Simulation summary

compound	space group	theory	result
monoclinic Zr2Ta4In3C3	C2/c	r2SCAN	calculated band gap with SOC 0.00 eV
tetragonal SrAcCrO4	I4mm	HSE06	calculated band gap 3.89 eV
orthorhombic Mo3Mn8Si8	Pnma	r2SCAN	partial DOS of Mo 4d states at EF per eV and Mo atom 0.62; partial DOS of Mn 3d states at EF per eV and Mn atom 0.48; partial DOS of Si 3p states at EF per eV and Si atom 0.092
orthorhombic Nb3V3Sn2	Pmm2	r2SCAN	4d-projected electron count per Nb site in the occupied bands 4.4; centre of gravity of the occupied Nb 4d states with respect to the Fermi energy -2.00 eV; 3d-projected electron count per V site in the occupied bands 3.9; centre of gravity of the occupied V 3d states with respect to the Fermi energy -1.33 eV; 5s-projected electron count per Sn site in the occupied bands 1.2; centre of gravity of the occupied Sn 5s states with respect to the Fermi energy -8.45 eV